DFT results

HSE06 on r²SCAN geometries predicts that the 96 O atoms in amorphous InGaZnO4 (cooled at 270 K/ps) (defect-free, quenched sample 1) (remark: such values missed their lab check; a learned potential made the glass) has an absolute oxygen-17 quadrupolar coupling C_Q averaged over all oxygen atoms of 3.92 MHz, a mean absolute ¹⁷O C_Q of the 53 OM3 sites (M = metal) of 5.05 MHz and a mean absolute ¹⁷O C_Q of the 43 OM4 sites (M = metal) of 2.51 MHz.